Calculated properties

PBE predicts that SnCdRb2Br6 (space group P4/mmm, #123) has a volume of 37.6 Å³/atom. MACE-MPA-0 (machine-learned potential) gives Cu3VO4 (copper(I) vanadate) (space group I-42m, #121) a volume of 12.2 Å³/atom. PBEsol gives MoIrSi (space group F-43m) (on the lattice of MoCoSi) a computed band gap of 0.00 eV. SCAN gives PdLiPt3 (space group P2/m, #10) (remark: doubtful: it includes the strain energy of another functional's geometry) a formation energy of -0.39 eV/atom. revTPSS predicts that a 2D sheet of GaAuBr4 has an electron affinity of 4.70 eV. Measurements on ZnSiO3 (ilmenite) find a bulk modulus of 216 GPa (K' assumed 4, static compression XRD). PBEsol gives ZnSiO3 (zinc metasilicate) (space group Pnma, #62) a bulk modulus of 264 GPa. PBE gives SnSrO2 (space group R3m, #160) (remark: doubtful) an electron effective mass of 0.60 m_e. LAK gives Zr4GeAlC2 (space group P-6m2, #187) (remark: doubtful: it includes the strain energy of another functional's geometry) a formation energy of -0.78 eV/atom. WC predicts that a sheet of MgCdCl4 (-0.75% biaxial strain in its plane) has a computed smallest direct gap of 4.352 eV. PET-MAD-S 1.6 (machine-learned potential) predicts that Cu5S4Te (space group Cm, #8) has a volume of 18.5 Å³/atom. PBEsol gives a 2D sheet of GeSnS2Se2 (-1.2% uniaxial strain along a shortest lattice vector) an ionization potential of 5.77 eV. Measurements on unstrained AlN (wurtzite, P63mc) find a band gap of 6.23 eV (direct). r²SCAN gives wurtzite aluminum nitride (space group P6_3mc, #186) (+1.5% biaxial strain in the (0001) plane, other dimensions held) a computed smallest direct gap of 4.533 eV. revPBE+D3(BJ) gives PbHgS2 (space group R-3m) (at 8 GPa) a computed band gap of 0.00 eV. PBE gives HfZr2GeO8 (space group Pmm2) (remark: doubtful: it includes the strain energy of another functional's geometry) a formation energy of -2.82 eV/atom. revPBE+D3(BJ) predicts that AlInSe3 (space group P6_3/mmc, #194) (remark: doubtful) has a density of states within about 0.2 eV of the Fermi level of 0.011 states/eV per atom. PET-OMat-S (machine-learned potential) predicts that Sn8PdPt (space group C222, #21) has a bulk modulus of 50 GPa.